At the TASK on r2SCAN geometries level, cubic BN (F-43m) with Cd/(Cd+B) = 1.56% (1.3×10²¹ cm⁻³) (periodic neutral impurities, r2SCAN lattice of the undoped host, spin-orbit coupling neglected) (remark: not checked against measurements) shows a change in CBM energy due to doping, with the host atom cores as reference of 0.089 eV, a CBM spectral weight of 96 %, an atom-projected weight of Cd at the conduction band edge EC of 3.1 % and a difference in conduction band edge energy between spin channels (minority minus majority) of 0.003 eV.

At the TASK on r2SCAN geometries level, heavily arsenic-doped AlN (P63mc, 2.78% of the nitrogen replaced, 1.3×10²¹ dopant atoms/cm³) (periodic neutral impurities, r2SCAN lattice of the undoped host, spin-orbit coupling neglected) (remark: not checked against measurements) shows a change in CBM energy due to doping, with the host atom cores as reference of -0.035 eV, a CBM spectral weight of 90 % and an atom-projected weight of As at the conduction band edge EC of 0.7 %.